Computed values

r2SCAN gives FeTi₂Ga₂ (P4/mbm) (-3% (001) biaxial strain) a DOS within ~0.2 eV of EF of 0.567 states/eV per atom, a spin polarization near the Fermi level of 5.43 % and a largest local magnetic moment (spin contribution) of 2.527 μB.